Computed values

Si(001)-2×1 with all other surface sites capped by H, band of the antisymmetric Ge-H stretch of GeH3 bonded to Ge (2 modes per cell) at the reacting site after the step Ge2H6(g) → Ge2H5* + H* (at the two atoms of one dimer (bare Ge and bare Ge)), 2.4 nm² cell / r²SCAN+rVV10 (remark: the product may have lower forms) / lower end of the band's harmonic frequency range 2146 cm-1 / highest harmonic frequency in the band 2155 cm-1 / vibrational wavenumber (harmonic, probing field normal to the surface) 2147 cm-1 / harmonic IR band position for light polarized parallel to the surface 2154 cm-1
In-Ga-O in the amorphous phase (In:Ga at. ratio 1:5), O atom (bonded to 1 In and 2 Ga; 2.72 Å from the defect) at interstitial H (charge -1; as H on metal; nearest metals Ga at 1.5 Å, In at 2.2 Å, Ga at 2.7 Å, Ga at 3.1 Å and Ga at 3.2 Å) / HSE06 on r²SCAN geometries (remark: such values missed their lab check; a learned potential made the glass; usually not the lowest form at this charge) / NQCC C_Q for ¹⁷O -5.46 MHz
Pt (space group No. 225), Br interstitial (Br_i), most stable site, Br next to 4 Pt, Br taken from Br2 gas / PBEsol on rescaled r²SCAN geometries (remark: not checked against measurements; run without spin, though r2SCAN would give the crystal moments; the small cell strains the interstitial, raising its energy) / energy of solution ΔE_sol (ZPE not included) 6.88 eV / E_sol incl. r2SCAN ZPE 6.92 eV
pristine (0001) facet of β-phase Si3N4, C atom (bonded to 2 H, N and C; C-N 1.49 Å, C-C 1.52 Å) of intact adsorbed SiH2(NEt2)2, coverage 0.67 per nm² / r²SCAN ΔSCF on r²SCAN+rVV10 geometries (remark: its lab check passed, but had no case like this; the surface is metastable, as it has a lower form; partly dissociated, with a bond stretched by over 18%; at best metastable, as a reacted form is lower) / BE(C 1s) relative to E_vac of the surface prior to adsorption (single-line experimental calibration) 290.77 eV
clean cobalt (0001) surface, ordered monolayer of the thiol C6H5F9S (R-SH → RS* + ½ H2, R = 1H,1H,2H,2H-perfluorohexyl), 3.81 molecules per nm², 2 per cell / optB88-vdW on rev-vdW-DF2 geometries (remark: not checked against measurements; noisy by about 0.05 eV) / work function of the bare surface 5.23 eV
fourth intermediate in the aqueous cleavage of the Ge-N bond of GeF3-NH2 (a cluster model of the oxidised surface of a nitride of Ge) by water, 3 further explicit waters, in pure water, associative path; at this point: adduct / ωB97M-V/SMD//B3LYP-D4 / Wiberg bond index of the Ge–N bond to the leaving group 0.49 / IAO atomic charge at the Ge centre 1.81 e / IAO charge q(N) of the leaving atom -0.74 e
gallium nitride GaN, defect pair of substitutional F on the N site and substitutional Mn on the Ga site (F_N–Mn_Ga), charge +1, spin 5/2, about Cs symmetry, nucleus: Mn with 3 N at 2.02 to 2.03 Å and 1 F at 2.29 Å, part of the defect and with the most spin / PBEsol on HSE06 geometries / Voronoi spin population of the atom 4.384 electrons
Q³ α-cristobalite SiO2(101) surface (4.9 SiOH nm⁻²), band of the symmetric Si-N stretch of N bonded to two C and Si (mixed with the symmetric N-C stretch of CH3 bonded to N; one mode per cell) at the reacting site after the step O-SiMe3* + SiH(NMe2)3 → O-SiH(NMe2)2* + SiMe3(NMe2) (earlier: SiMe3(NMe2) binds at O-H and loses NMe2 as HNMe2), 1.6 nm² cell / PBEsol (remark: not checked against measurements; the product may have lower forms; rough, from few k-points) / infrared intensity per cell, sum of the two in-plane polarizations 23 km/mol
amorphous In-Ga-Zn oxide (In:Ga:Zn = 2:1:3), O atom (bonded to 1 In and 3 Zn; 3.71 Å from the defect) at interstitial H (charge -1; as H on metal; nearest metals Zn at 1.9 Å, In at 1.9 Å, Zn at 2.1 Å, Zn at 2.2 Å and In at 3.4 Å) / r²SCAN (remark: such values missed their lab check; a learned potential made the glass; usually not the lowest form at this charge; includes a lasting rearrangement of the glass; the sign means little, as η is near 1) / NQCC C_Q for ¹⁷O 1.73 MHz / asymmetry parameter η of the electric field gradient tensor 0.99
gallium arsenide GaAs (space group No. 216), ordered alloy with Te on 1 of 8 As sites, neutral Ga8As7Te cell of symmetry F-43m, in tension along [111], other stresses relaxed / HSE06 on r²SCAN geometries (remark: not checked against measurements; earlier instabilities weren't tested) / ideal tensile strength estimated at the r2SCAN peak strain 10.2 GPa
(001) face of bare monoclinic HfO2, ordered monolayer of the carboxylic acid C7HF5O2 (R-COOH → RCOO* + H*, R = pentafluorophenyl, H* on a surface anion), 1.9 molecules per nm², 1 per cell / optB88-vdW on rev-vdW-DF2 geometries (remark: not checked against measurements; the surface may rebuild to a lower form; the reference surface relaxed to a lower form) / monolayer formation energy per molecule from the uncoated substrate and the vapor (negative values favorable) -3.30 eV
clean InN(10-10), reaction SiH4(g) → SiH3* + H* (dissociative adsorption; SiH3 goes to the In atom and H to the N atom) at two top atoms that face each other across a trough (bare In and bare N), 1.61 nm² cell / rev-vdW-DF2//r²SCAN+rVV10 (remark: not checked against measurements) / adsorption energy of the reactant before it reacts (negative values mean binding) -0.37 eV / ΔE_rxn from the separated reactants to the product, at the most favourable site found -1.75 eV
sublimation 1/2 Zn2(C7H14NS2)4(s) → ZnC14H28N2S4(g) (C7H14NS2 has SMILES CCCCN(CC)C(=S)[S-]), molecular crystal, space group Pbca, 4 formula units per primitive cell, an ordered model of a disordered crystal / PBE0-D4//rev-vdW-DF2 (remark: the same calculation in rev-vdW-DF2 missed its lab check on differences between like compounds) / sublimation energy at 0 K without ZPE 158.2 kJ mol⁻¹ / subl. enthalpy (298 K, ΔE_static − 2RT approximation) 153.3 kJ mol⁻¹
In-Ga-O in the amorphous phase (In:Ga at. ratio 1:2), O atom (bonded to 3 Ga; 3.10 Å from the defect) at an O vacancy (charge +2; the missing O was bonded to 1 In and 2 Ga; nearest metals Ga at 2.1 Å, Ga at 2.4 Å, Ga at 2.8 Å, In at 3.2 Å and Ga at 3.4 Å) / r²SCAN (remark: not checked against measurements; a learned potential made the glass; includes a lasting rearrangement of the glass; without the cell's charged background, about 0.2 eV higher per unit of positive charge; with the core hole its sign may differ) / initial-state O 1s core-level binding energy shift relative to the O average in the defect-free film 0.18 eV / initial-state O 1s core-level binding energy shift relative to the same atom in the defect-free structure 0.15 eV
process NH2OH + GeH(OH)2(SiH3) → GeH(OH)2(ONH2) + SiH4 in the aqueous phase, undissociated molecules at 1 mol/L in pure water, no explicit solvent / LC-ωPBE-D3(BJ)/SMD//B3LYP-D4 (remark: checked against only a few measurements) / ΔG at 25 °C -21.6 kJ mol⁻¹
wurtzite-type Zn0.67Mg0.33O containing Si at 4.17% of cation sites and charge-balancing cation vacancies at 4.17% of cation sites, stress-free, one quasi-random Zn28Mg16Si2O48 cell, uniform polarization reversal through the layered hexagonal structure / r²SCAN (remark: not checked against measurements) / ferroelectric switching barrier 46.3 meV per formula unit / energy difference between the reversed and initial states at fixed dopant positions -4.3 meV per formula unit / Ps along c (ΔP/2) 80.2 μC/cm²